Formula, Space group, Method, Volume-specific absorption cross-section σ_abs/V of a small sphere in H₂O (400–700 nm) [μm²/μm³], Volume-specific absorption cross-section σ_abs/V of a small sphere in H₂O (700–1350 nm) [μm²/μm³]
NiZrSc4, "P4/mmm, No. 123", r2SCAN, 21, 6.3
Th2Pd, I4/mcm, r2SCAN, 13, 2.8